Na$_2$ZnSnSSe$_3$ (No. 8)
functional: HSE06
CBM effective mass: 0.21 m_0

AgAlSTe (No. 24)
functional: HSE06
CBM effective mass: 0.22 m_0

Sn4S6SeTe (R3m)
functional: TASK
CBM effective mass: 0.42 m_0

Ag$_2$Zn$_2$AlGaTe$_6$ (No. 1)
functional: PBEsol
remark: doubtful: the gap is so narrow that the bands may be inverted
CBM effective mass: 0.07 m_0

molybdenum diselenide (No. 187), P = 4 GPa
functional: LDA
CBM effective mass: 0.48 m_0
measured: MoSe2 (P63/mmc): electron mass = 0.8 m_e (monolayer)

Cd$_5$BeSSe$_5$ (No. 156)
functional: HLE17
CBM effective mass: 0.17 m_0

Ag$_3$CuS$_2$ (No. 88), under biaxial strain of +0.8% in the (001) plane
functional: PBEsol
remark: doubtful: the result may have an error that comes from the set-up or the analysis
CBM effective mass: 0.54 m_0

Sr$_4$Ga$_6$O$_{12}$S (No. 217)
functional: AM05
CBM effective mass: 0.42 m_0

ordered NaSe$_{0.5}$S$_{0.5}$ (No. 186), +1.6% equibiaxial strain in (10$\bar{1}$0), other strain components zero
functional: LDA
CBM effective mass: 0.30 m_0

ZnO (P3m1), +1.2% biaxial strain in the (0001) plane
functional: TASK
CBM effective mass: 0.25 m_0
measured: unstrained ZnO (wurtzite, P63mc): electron mass = 0.28 m_e (isotropic)

alpha-lead(II) oxide (No. 129), -1% axial strain in the [100] direction
functional: HSE06
CBM effective mass: 0.32 m_0

Mg6SSeTe4 (P3m1), +3.38% shear strain between [0001] and [11-20]
functional: mBEEF
CBM effective mass: 0.32 m_0

He (Im-3m), at 2 GPa
functional: rVV10
CBM effective mass: 1.00 m_0

C$_{16}$H$_{14}$IN$_3$Te$_2$ (No. 1)
functional: r2SCAN+D3(BJ)
CBM effective mass: 3.42 m_0

BaNaSeF (No. 129)
functional: HSE06
CBM effective mass: 0.34 m_0

ZrS3 (P21/m)
functional: r2SCAN+D3(BJ)
CBM effective mass: 0.80 m_0

MgHg$_2$Zn$_2$Se$_5$ (No. 160)
functional: r2SCAN
CBM effective mass: 0.07 m_0

beta-MgMoO4 (C2/m), +3% uniaxial strain along [100]
functional: r2SCAN
CBM effective mass: 3.26 m_0

aluminum telluride (No. 109)
functional: PBEsol
CBM effective mass: 0.36 m_0

NaInHfF$_6$ (No. 149)
functional: r2SCAN
CBM effective mass: 0.73 m_0

Li7BiO6 (R3), on the lattice of Li7NbO6
functional: mBJ
CBM effective mass: 1.29 m_0

Rb$_2$GeBr$_2$I$_2$ (No. 139)
functional: r2SCAN
CBM effective mass: 0.19 m_0

CdScSbS (No. 160)
functional: PBEsol
remark: doubtful: the gap is so narrow that the bands may be inverted
CBM effective mass: 0.21 m_0

CdClI (P21/m), +1.2% uniaxial strain along [001]
functional: LDA
CBM effective mass: 0.29 m_0

Lu$_2$InGa$_2$N$_5$ (No. 107)
functional: PBEsol
remark: doubtful: the gap is so narrow that the bands may be inverted
CBM effective mass: 0.17 m_0

Cd$_2$GeSe$_4$ (No. 121)
functional: PBEsol
CBM effective mass: 0.15 m_0

Ga$_2$Te$_2$ClBr (No. 8), cell parameters taken from Al$_2$Te$_2$ClBr
functional: vdW-DF-cx
CBM effective mass: 0.39 m_0

Cu$_6$SnMoS$_8$ (No. 216)
functional: PBEsol
CBM effective mass: 0.15 m_0

hexagonal tungsten trioxide (No. 191)
functional: PBEsol
CBM effective mass: 0.25 m_0
measured: WO3 (P21/c): electron mass = 0.9 m_e (298 K, approximate value)

MgCd3S2TeSe (Pm)
functional: r2SCAN
CBM effective mass: 0.16 m_0

Hg$_2$Cd$_4$S$_3$Se$_3$ (No. 156), cell parameters taken from Hg$_2$Zn$_4$S$_3$Se$_3$
functional: r2SCAN
CBM effective mass: 0.08 m_0

C$_6$H$_9$N$_3$S$_2$ (No. 4), P = 1 GPa
functional: PBEsol+D3(BJ)
CBM effective mass: 1.93 m_0